Compound, Space group, Case, Method, Remark, Result
polar orthorhombic (Pca21) Hf0.5Zr0.5O2 with Sr on 3.12% of the cation sites and W on 3.12% of the cation sites, -, "stress-free, one quasi-random Hf15Zr15SrWO64 cell", r2SCAN+rVV10, -, density ρ 8.204 g cm⁻³; effective polar phonon wavenumber 299 cm^-1
CoSi2, Fm-3m, "randomly distributed substitutional Cl on Co sites, c = 5.8/100 per lattice site, or 17% relative to Co sites only", PBEsol, many defects may have changed form on relaxing; not fully relaxed, density ρ 4.60 g cm⁻³; volumetric strain with respect to the ideal crystal with an equal number of sites (error bar of at least 0.5 percentage points) 6.8 %
Ru, P6_3/mmc, "randomly distributed substitutional Zr on Ru sites, concentration of 3.1 per 100 host sites", PBEsol, -, density ρ 12.5 g cm⁻³; volumetric strain with respect to the ideal crystal with an equal number of sites (error bar of at least 0.5 percentage points) 1.5 %
solid Bi(C8H18PS2)3 (C8H18PS2 has SMILES CC(C)CP(=S)([S-])CC(C)C), -, "molecular crystal, space group P21/c, 4 formula units per primitive cell", rev-vdW-DF2, -, density ρ 1.550 g cm⁻³; length of the unique-axis lattice vector 10.758 Å
NiAl, Pm-3m, "randomly distributed substitutional In on Al sites, c = 6.1/100 per lattice site, or 12% relative to Al sites only", PBEsol, -, density ρ 6.58 g cm⁻³; volumetric strain with respect to the ideal crystal with an equal number of sites (error bar of at least 0.5 percentage points) 4.3 %
solid Ti2(hmds)2(C3H9NSi)2(NMe2)2 (C3H9NSi has SMILES C[Si](C)(C)[N-2]), -, 2 formula units per primitive cell of the C2/c molecular crystal, rev-vdW-DF2, -, density ρ 1.188 g cm⁻³; length of the unique-axis lattice vector 9.060 Å
polar orthorhombic (Pca21) HfO2 with Y on 12.5% of the cation sites and compensating vacancies on 3.12% of the O sites, -, "(111) film at -2% biaxial strain, one quasi-random Hf28Y4O62 cell", r2SCAN+rVV10, -, density ρ 9.905 g cm⁻³; effective polar phonon wavenumber 304 cm^-1
solid Cr(C9H12O3)(CO)3 (C9H12O3 has SMILES COc1cc(OC)cc(OC)c1), -, "molecular crystal, space group R3c, 2 formula units per primitive cell", rev-vdW-DF2, -, density ρ 1.641 g cm⁻³; lattice constant a 12.654 Å; lattice constant c 13.319 Å; lowest non-acoustic phonon frequency at the Gamma point 46 cm^-1
RuAl, Pm-3m, "randomly placed Ta atoms on Al sites, 11.8 per 100 lattice sites, or 24% of the Al sites", PBEsol, -, density ρ 9.95 g cm⁻³; volumetric strain with respect to the ideal crystal with an equal number of sites (error bar of at least 0.5 percentage points) 4.0 %